Crystal & Space group & System & Functional & Remark & Calculated band gap [eV] \\
\hline
Ge5SnS5Te & P3m1 & -2.4% biaxial strain in the (0001) plane & HSE06 & doubtful: so small a gap may close between the k-points & 0.1 \\
MgCd4Te5 & R3m & +0.75% uniaxial strain along [1-100] & HSE06 & - & 1.7 \\